Computed values

formula & symmetry & system & theory & C–Sb nearest-neighbour bond length for charge 0 [angstrom] \\
\hline
zinc-blende indium antimonide & F-43m, #216 & C interstitial & r²SCAN+rVV10 & 2.17 \\